Compound & Symmetry & Case & Method & Remark & Result & measured \\
\hline
orthorhombic TiTaW$_{2}$Co$_{12}$ & Amm2, No. 38 & Zr incorporated on the W sublattice (site 1 of 2), 1 in 4 & MACE-MPA-0 (machine-learned potential) & - & substitutional energy -0.35 eV & - \\
stannite Cu2CdSnSe4 & I-42m & - & r2SCAN & - & cell length a 5.853 Å; length of lattice vector c 11.47 Å & a = 5.831, c = 11.394 Å (stannite, 300 K) \\
orthorhombic Na$_{2}$AgAsS$_{4}$ & Pmn2$_{1}$, No. 31 & - & mTASK & - & strong-absorption onset (α = 10 μm⁻¹) 3.060 eV; reflectance at 589 nm 12.51 %; index of refraction n for 589 nm light 2.095; index of refraction n for 193 nm light 1.855; 193 nm extinction coefficient 0.838 & - \\
monoclinic Ti$_{10}$PdPt & C2/m, No. 12 & - & r2SCAN & - & incompressibility 134 GPa & - \\
tetragonal CaRuSn(100) slab & P4/nmm, No. 129 & 9.0 Å film & HISS & doubtful: it includes the strain energy of another functional's geometry & specific surface energy 1.30 J/m^2 & - \\
orthorhombic Sc$_{6}$NiZn$_{5}$ & Cmmm, No. 65 & - & PBEsol & - & N(E) within ~0.4 eV of E$_{F}$ 0.805 states/eV per atom; isotropic shear modulus μ (Hill approximation) 45.24 GPa; VRH Young's modulus 116.0 GPa; Poisson's ratio ν$_{H}$ in the Hill approximation 0.282; polycrystalline longitudinal elastic wave velocity v$_{l}$ 5.360 km s⁻¹; shear sound speed (polycrystalline) 2.954 km s⁻¹ & - \\
wurtzstannite Cu$_{2}$HgGeS$_{4}$ & - & Cl incorporated on the S sublattice (site 3 of 3), 1 in 16 & HSE06 & - & calculated gap between the highest occupied and lowest unoccupied levels 0.000 eV & - \\
trigonal TaNbMo$_{5}$P$_{7}$ & P3m1, No. 156 & neutral Mo vacancy (site 2 of 5), 42-atom cell, from the pure elements & r2SCAN & - & energy of formation 2.81 eV & - \\
cubic InNiBi & F$\bar{4}$3m, No. 216 & - & PBEsol+DMFT & - & largest lasting magnetic moment of any d shell in the paramagnetic regime 0.051 μB; maximum instantaneous local moment of a d shell 0.950 μB & - \\
orthorhombic NbMoSe$_{3}$Te & Pmn2$_{1}$, No. 31 & sheet, 1 layer & rVV10 & - & cleavage energy E$_{cl}$ 0.49 J/m^2 & - \\
MoCuAl4 & P4/mmm & (101) surface, 6.7 Å film & vdW-DF3-opt1 & doubtful: the cells may differ in a second way, such as a distortion that only some of them made, so their differences needn't come from the stated change & work function 4.43 eV & - \\
orthorhombic Sr$_{2}$Au(001) slab & Pnnm, No. 58 & 4.5 Å film & PBEsol & - & N(E) within ~0.2 eV of E$_{F}$ 0.838 states/eV per atom & - \\
La2Cu6P3 & P-62m & (10-10) surface, 12.4 Å film & LDA & doubtful: it includes the strain energy of another functional's geometry & specific surface energy 1.06 J/m^2 & - \\
orthorhombic Pd$_{4}$AuSnAs$_{2}$ & Immm, No. 71 & - & HSE06 & - & N(E) within ~0.4 eV of E$_{F}$ 0.321 states/eV per atom & - \\
rhombohedral Sc$_{2}$SbS(11$\bar{2}$0) slab & R3m, No. 160 & 7.4 Å film & HSE06 & doubtful & electron affinity (EA) 3.69 eV & - \\
Sr2PoS & P4/mmm & - & HSE06 & - & Debye temperature derived from elastic moduli 223.6 K & - \\